First-principles data

NbTiMoCo (P4mm); r2SCAN-L; electronic density of states near the Fermi level (within about 0.4 eV) 0.913 states/eV per atom
Fe<sub>3</sub>AlGe<sub>2</sub> (P4/mmm); HSE12; electronic density of states near the Fermi level (within about 0.4 eV) 0.207 states/eV per atom
PbZr<sub>3</sub> (I4/mmm); r2SCAN; electronic density of states near the Fermi level (within about 0.4 eV) 0.997 states/eV per atom
A15 Nb<sub>3</sub>Ge; vdW-DF-cx; electronic density of states near the Fermi level (within about 0.4 eV) 1.140 states/eV per atom
V<sub>2</sub>CoNiSi<sub>2</sub> (P-6m2), periodic 1/1 multilayer; LDA; electronic density of states near the Fermi level (within about 0.4 eV) 1.009 states/eV per atom
VCrGaC (P-3m1); MS-B86bl; electronic density of states near the Fermi level (within about 0.4 eV) 0.613 states/eV per atom
Y<sub>2</sub>SnGe (Amm2), periodic 1/1 multilayer; r2SCAN+D3(BJ); electronic density of states near the Fermi level (within about 0.4 eV) 0.484 states/eV per atom
TiCo<sub>2</sub>AsP (P-3m1), periodic 2/2 multilayer; PBEsol (remark: doubtful: the average over energy may be far from the value at the Fermi level itself, and can even change the other way); electronic density of states near the Fermi level (within about 0.4 eV) 0.789 states/eV per atom